Computed values

* TiO2(B) (C2/m), +6.75% shear strain between [001] and [010]: LDA (remark: doubtful) hole effective mass (harmonic mean over directions) 3.622 m_e [observed: unstrained TiO2 (anatase, I41/amd): hole mass = 0.8 m_e (298 K)]